hybrid DFT (HSE06) predicts that a neutral Cu-on-Ni antisite defect (site 2 of 2) in Ni2CuAl3 in P21/m (24-atom cell) has a density of states within about 0.4 eV of the Fermi level of 0.209 states/eV per atom.
DFT (PBEsol) predicts that a neutral N vacancy (site 1 of 5) in In8N5As3 in P3m1 (48-atom cell) has a density of states within about 0.4 eV of the Fermi level of 0.172 states/eV per atom.
AM05 predicts that W2Ru3Ir3 in P-6m2 has a density of states within about 0.4 eV of the Fermi level of 0.592 states/eV per atom.
DFT (PBEsol) gives MoPt3Ni3 in P63/m a density of states within about 0.4 eV of the Fermi level of 1.007 states/eV per atom, a shear modulus (Hill average) of 74.70 GPa, a Young's modulus (Hill average) of 204.9 GPa, an elastic constant C11 of 377.0 GPa, an elastic constant C12 of 224.9 GPa and an elastic constant C13 of 195.6 GPa.
DFT (PBEsol) gives a neutral Co vacancy in Mn2Fe2Co2GaAl in P-4m2 (32-atom cell) (remark: doubtful) a density of states within about 0.4 eV of the Fermi level of 0.849 states/eV per atom, a spin polarisation near the Fermi level of 69.58 %, a net spin moment of the cell of 21.1 μB and a largest spin moment on one atom of 2.561 μB.
DFT-LDA predicts that a substitutional Si impurity at the Au site in AuIn2 in Fm-3m (1 in 8) has a density of states within about 0.4 eV of the Fermi level of 0.342 states/eV per atom.
DFT (PBEsol) gives a substitutional Ca impurity at the Yb site in YbOs2 in P63/mmc (1 in 12) a density of states within about 0.4 eV of the Fermi level of 2.790 states/eV per atom.
DFT-LDA gives Pd5Ag2Au in Cmmm a density of states within about 0.4 eV of the Fermi level of 0.864 states/eV per atom and an energy of mixing from Pd5Ag3 and Pd5Au3 in the Cmmm structure of -2.534 meV/atom.